Crystal  Symmetry  Case  Method  Remark  Electron affinity [eV]
sodalite-type Mg4P6N12S  -  (211) slab, top layer half a layer of N, then N, from the bulk band edges  hybrid DFT (HSE06)  -  0.82
Ir2 Nb1 Sb2 Sc1  No. 31  (001) slab, top layer half a layer of Ir, then ScSb, from the bulk band edges  DFT (r2SCAN)  -  3.50
SrEr2O4  Pnma  (001) surface, ending in O over O and Sr, from the bulk band edges  DFT (r2SCAN)  4f levels left out  1.29
Ba1 O4 Y2  No. 62  (100) slab, top layer half a layer of Ba, then O, from the bulk band edges  hybrid DFT (HSE06)  -  -0.84